DFT results

We ran DFT-r2SCAN on ScZrAl4 (#216) and found that its K0 is 109 GPa.

When Ni2AsSe (#187) is calculated with DFT-PBE, the K0 is 124 GPa.

We ran DFT-r2SCAN on Lu2Cr4Al3C3 (#12) and found that its K0 is 145 GPa.

We ran DFT-r2SCAN on SrZnGeH2 (#156) and found that its K0 is 51 GPa.

When CdThV2O8 (I-4m2) is calculated with r2SCAN+rVV10, the K0 is 137 GPa.

We ran DFT-r2SCAN on CuAlGeS4 (Imma) and found that its K0 is 94 GPa.

When LaPt2Pb (#194) is calculated with DFT-r2SCAN, the K0 is 106 GPa.

When Os5Cu3 (#187) is calculated with DFT-r2SCAN, the K0 is 282 GPa.

When B20 ReSi is calculated with DFT-r2SCAN, the K0 is 266 GPa.

We ran DFT-r2SCAN on La3RhAu4Zn (#38) (without spin polarization) and found that its K0 is 78 GPa.

We ran DFT-PBE on Y2Cu5Be12 (#160) and found that its K0 is 113 GPa.

When AgPN2 (#122) is calculated with r2SCAN+rVV10, the K0 is 204 GPa.

When ZrIrB (#189) is calculated with DFT-r2SCAN, the K0 is 253 GPa.

When LiYbAs (P-62m) (no spin) is calculated with DFT-r2SCAN, the K0 is 52 GPa.

We ran DFT-r2SCAN on YNiGa4 (#63) and found that its K0 is 98 GPa.

We ran DFT-r2SCAN on Zr6NiSn2 (P-62m) and found that its K0 is 116 GPa.

When TaW (Fd-3m) is calculated with DFT-r2SCAN, the K0 is 259 GPa.

When LiF (#38) is calculated with r2SCAN+rVV10, the K0 is 32 GPa. Experiment gives LiF (rocksalt, Fm-3m) a bulk modulus of 67.1 GPa (293 K).

When YAu2Ga2 (#139) is calculated with DFT-r2SCAN, the K0 is 107 GPa.

We ran DFT-r2SCAN on Gd2NF2 (#164) and found that its K0 is 113 GPa.

We ran DFT-r2SCAN on PdZrS2 (#156) and found that its K0 is 102 GPa.

When La3Y4Th4 (#139) is calculated with DFT-r2SCAN, the K0 is 38 GPa.

We ran DFT-r2SCAN on Ti3Cd2C2 (#166) and found that its K0 is 128 GPa.

When InCrTeO6 (#102) is calculated with DFT-r2SCAN, the K0 is 202 GPa.